First-principles data

Calculations on BSi2P [I-42d] with MS-PBEl yield an average volume per atom of 15.3 Å3/atom.

Calculations on hexagonal ScVB$_{4}$ [P6/mmm, #191] with PBEsol yield an average volume per atom of 8.6 Å3/atom.